Cd3Br2Cl4 (space group No. 2); PBEsol+D3(BJ) (remark: doubtful: it includes the strain energy of another functional's geometry); energy of mixing from CdCl2 and CdBr2 in the R-3m structure 2.318 meV/atom